| Crystal | Symmetry | Case | Method | Remark | Result |
|---|---|---|---|---|---|
| amorphous In-Ga oxide (In:Ga = 1:5) | - | O atom (neighbours Ga at 1.81 Å (which has 4 O), Ga at 1.91 Å (4 O), Ga at 2.01 Å (6 O); 3.63 Å from the defect) at an O vacancy (charge 0; the missing O was bonded to 3 Ga; nearest metals Ga at 1.4 Å, Ga at 1.8 Å, Ga at 2.2 Å, Ga at 3.4 Å and Ga at 3.4 Å) | r²SCAN ΔSCF | not checked against measurements; a learned potential made the glass | ΔE_B(O 1s) with respect to the pristine-film O average 0.15 eV |
| cubic Sc2O3 | Ia-3 | Mg on Sc's site next to Mg on Sc's site, charge 0, on the Sc site with 6 O at 2.08 to 2.16 Å and the Sc site with 6 O at 2.12 Å, atom: O with 1 O at 1.53 Å, 2 Mg at 2.04 to 2.34 Å and 1 Sc at 2.29 Å, 2.0 Å from the defect | r²SCAN ΔSCF | such values missed their lab check; less sure, as charge may have moved towards the hole | O 1s core-level binding energy shift from the defect-free crystal 2.26 eV; core-hole screening component of the oxygen 1s XPS chemical shift vs. the defect-free crystal 0.13 eV |
| HfO2/Si(001) | - | O atom (bonded to 3 Hf at 2.03 to 2.16 Å; 4.6 Å from the defect's centre; 4.4 Å into the amorphous HfO2 from the interface) at a Si dangling bond (backed by three Si) with added O (charge -1; 0.1 Å into the amorphous HfO2 from the interface) in a stack | r²SCAN ΔSCF on HSE06 geometries | atoms' shifts narrowly missed their lab check; one small model of the interface | O 1s core-level shift with respect to the mean binding energy in the interior of a-HfO2 without the defect -0.59 eV |
| Al2O3-covered, indium-terminated InP(001) | - | O atom (bonded to 2 Al at 1.80 to 1.81 Å and 1 In at 2.25 Å; 2.3 Å from the defect's centre; 1.1 Å into the amorphous Al2O3 from the interface) at an In dangling bond (backed by two P and one O) (charge +1; 0.6 Å into the InP from the interface) in a stack | r²SCAN ΔSCF on HSE06 geometries | atoms' shifts narrowly missed their lab check; one small model of the interface; the defect has rebonded away from its first site | O 1s core-level shift with respect to the mean binding energy in the interior of a-Al2O3 without the defect -0.17 eV |
| amorphous In2O3 | - | O atom (of a hydroxyl; neighbours In at 2.11 Å (which has 6 O), In at 2.24 Å (6 O), In at 2.40 Å (5 O); H at 1.022 Å; 1.02 Å from the defect) at interstitial H (charge -1; as a hydroxyl; nearest metals In at 2.4 Å, In at 2.5 Å, In at 2.7 Å, In at 2.9 Å and In at 2.9 Å) | LAK ΔSCF on r²SCAN geometries | a learned potential made the glass; it may ionize in a larger cell; metals trap two of the electrons, and in HSE06 such forms are almost never as stable as charge +1; includes a lasting rearrangement of the glass; without the cell's charged background, about 0.2 eV higher per unit of positive charge | ΔE_B(O 1s) with respect to the pristine-film O average 1.20 eV |
| Hf0.5Zr0.5O2 on SiO2 (both amorphous) | - | O atom (bonded to 2 Zr at 2.04 to 2.12 Å and 1 Hf at 2.21 Å; 3.5 Å from the defect's centre; 1.3 Å into the amorphous Hf0.5Zr0.5O2 from the interface) at an O vacancy (charge +2; 2.7 Å into the amorphous Hf0.5Zr0.5O2 from the interface) in a stack | HSE06 ΔSCF | atoms' shifts narrowly missed their lab check; one small model of the interface; includes a wider rearrangement of the stack; atoms move off their sites | O 1s core-level shift with respect to the mean binding energy in the interior of a-Hf0.5Zr0.5O2 without the defect 0.83 eV |
| beta-gallium oxide | - | rhenium at the gallium position, charge +4, on the Ga site with 4 O at 1.84 to 1.87 Å, atom: O with 1 Re at 1.74 Å, 1.7 Å from the defect | HSE06 ΔSCF on r²SCAN geometries | such values missed their lab check | O 1s core-level shift relative to the same site in the perfect crystal 2.97 eV; O 1s core-level shift with respect to the site-averaged pristine bulk value 3.07 eV |
| amorphous In-Ga-Zn oxide (In:Ga:Zn = 1:1:4) | - | O atom (neighbours Ga at 1.84 Å (which has 4 O), Ga at 1.92 Å (3 O), Zn at 1.98 Å (5 O); 2.86 Å from the defect) at an O vacancy holding one H (charge -1; as H on metal; the missing O was bonded to 1 Ga and 2 Zn; nearest metals Ga at 1.6 Å, Zn at 1.7 Å, Zn at 2.3 Å, Zn at 3.1 Å and Zn at 3.2 Å) | LAK ΔSCF on r²SCAN geometries | not checked against measurements; a learned potential made the glass; metals trap two of the electrons, and in HSE06 such forms are almost never as stable as charge +1; without the cell's charged background, about 0.2 eV higher per unit of positive charge | ΔE_B(O 1s) with respect to the pristine-film O average -0.04 eV |
| amorphous HfO2 surface at a coverage of 6.7 F atoms per nm² | - | O atom (bonded to 2 H, and to Hf of the surface; donating an H bond to F) of intact adsorbed H2O, surface concentration Γ = 0.84 nm⁻² | r²SCAN ΔSCF on r²SCAN+rVV10 geometries | not checked against measurements; one small patch, and a learned potential made the glass; the surface is metastable, as it has a lower form; a bond of the surface opens | O 1s core-level shift with respect to O bound to 2 H atoms in gaseous H2O 0.19 eV; initial-state contribution to the oxygen 1s chemical shift from oxygen with 2 bonded hydrogen neighbours in H2O vapour 2.14 eV; O 1s final-state shift (screening part only) vs. O bonded to 2 H in H2O(g) -1.95 eV |
| amorphous InGaZnO4 | - | O atom (neighbours Ga at 1.83 Å (which has 4 O), In at 2.18 Å (6 O), In at 2.21 Å (6 O); 3.71 Å from the defect) at an O vacancy with one H 2.3 Å away (charge -1; as H on metal; the missing O was bonded to 1 In and 2 Ga; the metals nearest to the vacant site are Ga at 1.5 Å, Zn at 1.6 Å, Zn at 2.3 Å, Ga at 2.5 Å and Ga at 3.0 Å) | LAK ΔSCF on r²SCAN geometries | not checked against measurements; a learned potential made the glass; metals trap two of the electrons, and in HSE06 such forms are almost never as stable as charge +1; without the cell's charged background, about 0.2 eV higher per unit of positive charge | ΔE_B(O 1s) with respect to the pristine-film O average -0.08 eV |
| Al2O3-on-GaN heterostructure with (0001) substrate orientation | - | O atom (bonded to 1 H at 0.98 Å, 2 Al at 1.97 to 2.08 Å and 1 Ga at 1.98 Å; bonded to the added H; 0.8 Å into the amorphous Al2O3 from the interface at the Ga face (0001) of GaN) at an O vacancy with added 2 H (charge +2; 0.9 Å into the amorphous Al2O3 from the interface at the Ga face (0001) of GaN) in a stack | PBEsol ΔSCF on HSE06 geometries | atoms' shifts narrowly missed their lab check; one small model of the interface; the glass has partly ordered | O 1s core-level shift with respect to the mean binding energy in the interior of a-Al2O3 without the defect 2.24 eV; initial-state term of the O 1s XPS chemical shift, measured from the mean peak position within the amorphous Al2O3 layer of the model without the defect 2.49 eV; O 1s final-state shift, referenced to the mean peak position in the interior of the pristine amorphous Al2O3 -0.25 eV |
| amorphous 3:1:2 indium-gallium-zinc oxide | - | hydroxyl's O at interstitial H (charge -1; with two electrons trapped on metals) | LAK ΔSCF on r²SCAN geometries | a learned potential made the glass; without the cell's charged background, about 0.2 eV higher per unit of positive charge; most sites may ionize in a larger cell; some sites aren't minima in HSE06; some sites include a lasting rearrangement of the glass; most sites are probably less stable than at charge +1 | mean O 1s binding-energy shift of the 3 sites coordinated by 1 In and 2 Zn, referenced to the mean for O in the defect-free film 1.04 eV |
| amorphous indium zinc oxide with an atomic In:Zn ratio of 5:1 | - | O atom (neighbours In at 2.22 Å (which has 6 O), In at 2.22 Å (5 O), In at 2.25 Å (6 O), In at 2.29 Å (5 O); 2.43 Å from the defect) at an O vacancy (charge +2; the missing O was bonded to 3 In; nearest metals In at 2.3 Å, In at 2.4 Å, In at 2.4 Å, In at 3.2 Å and In at 3.5 Å) | HSE06 ΔSCF on r²SCAN geometries | not checked against measurements; a learned potential made the glass; without the cell's charged background, about 0.2 eV higher per unit of positive charge | ΔE_B(O 1s) with respect to the pristine-film O average 0.35 eV |
| amorphous gallium zinc oxide with an atomic Ga:Zn ratio of 5:1 | - | O atom (neighbours Ga at 1.80 Å (which has 4 O), Ga at 1.86 Å (6 O), Ga at 2.33 Å (5 O); 3.69 Å from the defect) at an O vacancy (charge 0; the missing O was bonded to 3 Ga; nearest metals Ga at 1.3 Å, Ga at 1.4 Å, Ga at 3.0 Å, Ga at 3.2 Å and Ga at 3.5 Å) | r²SCAN ΔSCF | not checked against measurements; a learned potential made the glass; includes a lasting rearrangement of the glass | ΔE_B(O 1s) with respect to the pristine-film O average -1.10 eV |
| HfO2 on SiO2/Si(110) | - | O atom (bonded to 3 Hf at 2.03 to 2.29 Å; 2.4 Å from the defect's centre; 3.2 Å into the amorphous HfO2 from the SiO2/HfO2 interface nearest the channel's upper face) at an O vacancy (charge 0; 2.9 Å into the amorphous HfO2 from the SiO2/HfO2 interface nearest the channel's upper face) in a stack | r²SCAN ΔSCF on HSE06 geometries | atoms' shifts narrowly missed their lab check; one small model of the interface; not converged with the cell's size | ΔE_B(O 1s) relative to the same atom in the defect-free system -0.10 eV |
| a-Ta2O5 functionalized with OH at 4.7 groups/nm² | - | O atom (in C7H12HfNO; bonded to H and Hf, and to Ta of the surface) of the adsorbed product of the step O-Hf(C5H5)(NMe2)2* + H2O → O-Hf(C5H5)(NMe2)(OH)* + HNMe2 (earlier: HfCp(NMe2)3 binds at O-H and loses NMe2 as HNMe2), surface concentration Γ = 0.79 nm⁻² | r²SCAN ΔSCF on r²SCAN+rVV10 geometries | not checked against measurements; one small patch, and a learned potential made the glass; the surface is metastable, as it has a lower form; the product may have lower forms | O 1s core-level shift with respect to O bound to 2 H atoms in gaseous H2O -3.14 eV; initial-state contribution to the oxygen 1s chemical shift from oxygen with 2 bonded hydrogen neighbours in H2O vapour 0.42 eV; O 1s final-state shift (screening part only) vs. O bonded to 2 H in H2O(g) -3.56 eV |